DD-PBE0 on HSE06 geometries predicts that a F substitutional on O paired with a Nb substitutional on Hf (FO–NbHf) in m-HfO2 (charge +1, spin 1/2, on the O site with 3 Hf at a mean 2.08 Å, about C1 symmetry, nucleus: Hf with 7 O at 2.04 to 2.28 Å, 3.47 Å from the atom with the most spin) has a net spin within the atom's Voronoi cell of 0.003 electrons.

PBEsol on HSE06 geometries gives a Cl substitutional on C paired with a Ti substitutional on Si (ClC–TiSi) in 4H-SiC (4H polytype, charge +1, spin 1, on the quasi-cubic site of C and the quasi-cubic site of Si, about Cs symmetry, nucleus: Si with 4 C at 1.89 to 1.90 Å and 1 Si at 2.62 Å, 5.75 Å from the atom with the most spin, mean of 2 alike) (remark: the ground state is unsure) a net spin within the atom's Voronoi cell of 0.056 electrons.